{"compound": "amorphous InZnO_x (In/Zn = 1/3)", "system": "O atom (bonded to 2 In and 2 Zn at 2.07 to 2.15 Å), defect-free, quenched sample 2", "method": "r²SCAN with semicore states", "remark": "such values missed their lab check; a learned potential made the glass", "C_Q(¹⁷O) [MHz]": 3.57}
{"compound": "gaseous AlF2Br", "system": "name: bromodifluoroaluminium", "method": "ωB97M-V//ωB97X-D3(BJ)", "Al 3s component of the MO hosting the attached electron after geometry relaxation of the anion [%]": 42, "Al 3p component of the MO hosting the attached electron after geometry relaxation of the anion [%]": 27, "Br 4p component of the MO hosting the attached electron after geometry relaxation of the anion [%]": 11, "F 2p component of the MO hosting the attached electron after geometry relaxation of the anion [%]": 8, "contribution from outside the free atoms' occupied shells to the extra electron's orbital in the optimised anion [%]": 11, "r_rms (added-electron orbital, anion at its optimized geometry) [Å]": 2.0}
{"compound": "gas-phase reaction e + Ni(PF3)3 → PF3⁺ + Ni(PF3)2 + 2e", "method": "r²SCAN-D4//ωB97X-D3(BJ)", "remark": "not checked against measurements", "thermochemical threshold at 0 K [eV]": 12.79}
{"compound": "transition state of the gas-phase oxidative addition Ir(MeCp) + CH3OH → IrH(CH3O)(MeCp)", "system": "singlet path", "method": "ωB97X-D3(BJ)", "interatomic distance R(O-H) of the cleaving bond [Å]": 1.19, "O-H Mayer bond order (breaking bond)": 0.48, "forming Ir–O bond length [Å]": 2.06, "MBO of the forming Ir–O bond": 0.46, "forming Ir–H bond length [Å]": 1.74, "MBO of the forming Ir–H bond": 0.53}
{"compound": "the gas-phase dissociative electron attachment e⁻ + BiH → Bi⁻ + H", "method": "PBE0-D3(BJ)//ωB97X-D3(BJ)", "remark": "not checked against measurements", "thermochemical threshold at 0 K [eV]": 1.06}
{"compound": "the transition state of the gas-phase abstraction Al(CH3)2Cl + CH3 → Al(CH3)2 + CH3Cl", "system": "doublet path", "method": "ωB97X-D3(BJ)", "absolute value of the imaginary frequency [cm-1]": 566, "length of the additional Al-C bond between the two reactants [Å]": 3.80, "Mayer bond order of the additional Al–C bond between the two reactants": 0.17, "Hirshfeld group charge Q of the atoms originating from the first reactant [e]": -0.09, "net spin population on the first reactant fragment": 0.71}
{"compound": "bare Co(0001) slab", "system": "Cl atom (bonded to 3 Co of the surface) of reacted MoCl5 (split into Cl4Mo (on Co) and Cl (on Co)), coverage 1.19 per nm²", "method": "RPBE ΔSCF on r²SCAN+rVV10 geometries", "remark": "its lab check passed, but had no case like this; other products may be lower", "E_B(Cl 2p3/2) (E_F = 0, calibrated to one experimental line) [eV]": 198.55}
{"compound": "gas-phase bond cleavage of the NbF cation yielding Nb + F⁺", "method": "ωB97M-V//ωB97X-D3(BJ)", "remark": "not checked against measurements", "dissociation energy at 0 K [eV]": 16.10}
{"compound": "wurtzite ZnO", "space_group": "P63mc", "system": "As on O's site, charge -1, no free-carrier scattering, 1e20 defects/cm³, averaged over directions", "method": "r²SCAN + T-matrix and Boltzmann transport", "remark": "this method missed its lab check on dopants that give free carriers; the defect's scattering is probably a little low", "300 K lattice thermal conductivity with phonon MFPs boundary-limited to 20 nm [W m-1 K-1]": 8.75, "300 K lattice thermal conductivity with phonon MFPs boundary-limited to 100 nm [W m-1 K-1]": 14.7, "300 K lattice thermal conductivity with phonon MFPs boundary-limited to 1000 nm [W m-1 K-1]": 21.0}
{"compound": "Cu(111) (clean surface)", "system": "reaction HfCp2Me2 → HfC11H13* + CH3* (HfCp2Me2 = bis(cyclopentadienyl)dimethylhafnium), 0.88 nm² cell", "method": "rev-vdW-DF2//r²SCAN+rVV10", "remark": "not checked against measurements", "reaction energy from the separated reactants to the adsorbed products [eV]": -0.47}
{"compound": "amorphous mixed oxide of indium, gallium and zinc in the atomic proportions 3:1:2", "system": "O atom (neighbours In at 2.08 Å (which has 6 O), In at 2.10 Å (5 O), In at 2.10 Å (5 O)), defect-free, quenched sample 4, 1 eV broadening, energy scale calibrated to ZnO's measured peak", "method": "LAK with a full core hole on r²SCAN geometries", "remark": "such values missed their lab check; a learned potential made the glass", "O K-edge absorption onset at a cross section of 0.25 Mb [eV]": 530.89, "E_centroid (O K-edge XAS, 528–548 eV) [eV]": 538.30, "position of the 1st of 3 absorption peaks at the O K edge [eV]": 532.3, "energy of the 2nd of 3 peaks in the O K-edge XANES [eV]": 535.4, "oxygen K-edge NEXAFS peak position (3rd peak out of 3) [eV]": 539.5}
{"compound": "amorphous GaZnO_x (Ga/Zn = 5/1)", "system": "Zn atom (bonded to 4 O at 1.93 to 2.32 Å), defect-free, quenched sample 1", "method": "r2SCAN", "remark": "such values missed their lab check; a learned potential made the glass", "⁶⁷Zn C_Q [MHz]": 28.8, "η_Q": 0.27}
{"compound": "amorphous mixed oxide of indium, gallium and zinc in the atomic proportions 3:2:1", "system": "Ga atom (bonded to 5 O; to 6 O without the defect; 2.06 Å from the defect) at an O vacancy (charge 0; the missing O was bonded to 3 In and 1 Ga; nearest metals In at 1.4 Å, Ga at 2.1 Å, In at 2.3 Å, In at 2.6 Å and Zn at 3.3 Å)", "method": "r2SCAN", "remark": "such values missed their lab check; a learned potential made the glass; it may ionize in a larger cell", "quadrupole interaction constant C_Q of the ⁷¹Ga nucleus [MHz]": 9.3, "η_Q": 0.40}
{"compound": "NH2 on the bare AlN(10-10) surface", "system": "coverage 1.08 per nm², intact", "method": "ωB97M-V//r²SCAN+rVV10", "remark": "not checked against measurements", "E_slab+ads − E_slab − E_ads,free [eV]": -2.65}
{"compound": "molybdenum nitride (MoN)", "space_group": "Pnma", "system": "Ru diffusing interstitially, axes b < c < a", "method": "PBEsol on r²SCAN geometries", "remark": "not checked against measurements; the perfect host can distort, which makes this less sure", "E_m along [010] [eV]": 2.90, "activation energy for migration within the (001) plane [eV]": 3.07, "E_m (3D) [eV]": 3.20, "dissolution energy of Ru at the rate-limiting saddle point (reference: bulk ruthenium) [eV]": 9.82}
{"compound": "isolated neutral B–La diatomic system", "system": "lowest electronic state found, relative to the separate atoms", "method": "scalar-relativistic r²SCAN", "remark": "not checked against measurements", "potential energy of interaction with the atoms 0.15 Å apart [eV]": 9260.9, "potential energy of interaction with the atoms 0.2 Å apart [eV]": 5346.4, "potential energy of interaction with the atoms 0.25 Å apart [eV]": 3306.8, "potential energy of interaction with the atoms 0.3 Å apart [eV]": 2175.0, "potential energy of interaction with the atoms 0.35 Å apart [eV]": 1510.6, "potential energy of interaction with the atoms 0.4 Å apart [eV]": 1090.8}